DFT results

Task: estimate the RPBE result for Mo on W's site next to P on Se's site in 2H-WSe2 (P63/mmc) (2H polytype, at the measured lattice, charge 0, Cs symmetry).
Answer: mean distance from P to 2 W neighbours (for the defect's P) 2.415 Å